Computed values

Formula	Space group	System	Functional	Remark	Result
ZrCuGa	P-6m2	neutral Ga-on-Zr antisite (site 2 of 2), 36-atom cell, from the pure elements	PBEsol	-	formation enthalpy 1.96 eV
KBC4N4	I41/a	neutral K vacancy, 40-atom cell, from the pure elements	LDA	doubtful: it includes the strain energy of another functional's geometry	formation enthalpy 7.24 eV
TiWO₅	Cm	-	r2SCAN	-	electron band mass 0.82 mₑ
TiNiSi	P6̄2m	Ge_Si (next to 3 Ni and 6 Ti), 1 in 9	PBEsol	-	ΔE_sub 0.43 eV